{"compound": "tetragonal MnNi3Al4 intermetallic", "space_group": "P4/mmm", "method": "DFT-r2SCAN", "single-crystal elastic constant C11 [GPa]": 199, "single-crystal elastic constant C12 [GPa]": 101, "single-crystal elastic constant C13 [GPa]": 115, "single-crystal elastic constant C33 [GPa]": 177, "single-crystal elastic constant C44 [GPa]": 132, "single-crystal elastic constant C66 [GPa]": 122}
{"compound": "SmZn", "space_group": "Pm-3m", "method": "DFT-r2SCAN", "PDOS(E_F) of samarium 5d orbitals per eV per atom of Sm": 1.71, "PDOS(E_F) of zinc 3d orbitals per eV per atom of Zn": 0.024}
{"compound": "orthorhombic strontium tantalum oxide Sr2Ta2O7", "space_group": "Cmcm", "method": "r2SCAN shifted to the HSE06 gap", "long-wavelength refractive index": 1.99, "high-frequency dielectric constant": 3.95, "refractive index at a wavelength of 589 nm": 2.03, "long-wavelength birefringence": 0.048, "birefringence value (Δn) at λ = 589 nm": 0.052, "Abbe no.": 33}
{"compound": "tetragonal Hf3Ru2 intermetallic", "space_group": "P4/mmm", "method": "DFT-r2SCAN", "mean Bader charge on hafnium atoms [e]": 1.08, "mean Bader charge on ruthenium atoms [e]": -1.62}